DFT results

r2SCAN ΔSCF on r2SCAN+rVV10 geometries predicts that a C atom (in C5H7O2; bonded to 3 H and C; one of 2 alike) of reacted acetylacetone (enol) (split into C5H7O2 (on Al) and H (on O)) on pristine am-Al2O3 surface (0.90 nm⁻² coverage) (remark: one small patch, and a learned potential made the glass; other products may be lower) has a core-level C 1s binding energy (from the vacuum level of the adsorbate-free surface, calibrated to one measured line) of 291.26 eV.
r2SCAN molecular dynamics gives the recoil ejection of Cu from the surface of H-modified Cu(111) (27.3 H nm⁻² added to the bare surface) (outward kick perpendicular to the surface on the Cu atom (9 Cu-Cu plus 4 Cu-H surface bonds, 0.98 Å below the top atom), 0.66 nm² supercell at 0 K) (remark: this method missed its lab check on differences between elements' cohesive energies; may be off, as the trajectory didn't conserve energy well; it probably has to squeeze past another atom; from the kinematics of one elastic head-on hit from behind, so not a sputtering threshold) a minimum He ion energy to give the threshold recoil of 26.3 eV, a minimum Ne ion energy to give the threshold recoil of 8.02 eV, a minimum Ar ion energy to give the threshold recoil of 6.19 eV, a minimum Kr ion energy to give the threshold recoil of 5.98 eV, a minimum Xe ion energy to give the threshold recoil of 6.68 eV and a minimum electron energy to give the threshold recoil of 148 keV.
DD-PBE0 on HSE06 geometries predicts that the C–Ga complex (C_As–Ga_As) in ZB GaAs (charge 0, spin 1/2, about Cs symmetry, nucleus: As with 4 Ga at 2.45 to 2.47 Å, 4.02 Å from the atom with the most spin, mean of 2 alike) (remark: probably depends on the cell's size; the isotropic part lacks core polarization) has an isotropic ⁷⁵As hyperfine coupling a of 26.0 MHz and an axial ⁷⁵As hyperfine coupling b (A∥ = a + 2b) of 23.2 MHz.
r2SCAN+rVV10 gives the band of the umbrella of CH3 bonded to N (mixed with the antisymmetric deformation of CH3 bonded to N; 2 modes per cell) at the reacting site after the step SiMe3(NMe2) → SiMe3* + NMe2* on half a monolayer of O in threefold-hollow sites on Mo(110), 2×1 (cell area 1.1 nm²) (remark: the product may have lower forms) a share of the named motion in the band of 60 %.